DFT results

BeC2Co5Mn2 in P4/mbm was studied in PBE, where its volume per atom equals 9.5 Å3/atom.
Ga2La in P6/mmm (+0.75% (0001) biaxial strain) was studied in PBEsol, where its lattice parameter along the a axis equals 4.328 Å, its unit-cell parameter c equals 4.342 Å, its crystal density equals 6.563 g/cm^3, its mean nearest-neighbor separation equals 2.769 Å, its smallest first-neighbour distance of lanthanum equals 3.310 Å and its distance from lanthanum to the furthest atom in its first coordination sphere equals 3.310 Å. Experiment gives unstrained Ga2La (hexagonal, P6/mmm) a = 4.329 Å.
Within MACE-MPA-0 (machine-learned potential), Co3GeRuSi3 in R3 is found to have a volume per atom of 11.8 Å3/atom.
GeSi5C5Sn in Cm was studied in PET-MAD-S 1.6 (machine-learned potential), where its min. optical phonon freq. at Γ (imag. as negative) equals 98.15 cm^-1.